Calculated properties

PBEsol ΔSCF on r2SCAN geometries predicts that a C atom (bonded to 5 Ti at 2.02 to 2.12 Å and 1 La at 2.60 Å; bonded to the added La; 2.1 Å into the electrode from the electrode's outer plane) at La on Ti's site (0.5 Å outside the electrode's outer plane) in a stack of monoclinic HfO2(001) between Ti3AlC(001) electrodes (remark: atoms' shifts narrowly missed their lab check; one small model of the interface; atoms move off their sites; the stack's own moments are left out) has a C 1s XPS peak position in binding energy (EF = 0, calibrated to one measured peak) of 282.17 eV, a C 1s core-electron binding energy (CEBE) minus its mean inside the electrode without the defect of -0.18 eV, a C 1s core-level shift in the initial-state approximation, relative to the average for atoms inside the electrode in the absence of the defect of -0.13 eV and a screening term of ΔBE(C 1s) vs. avg. BE inside the electrode without the defect of -0.05 eV.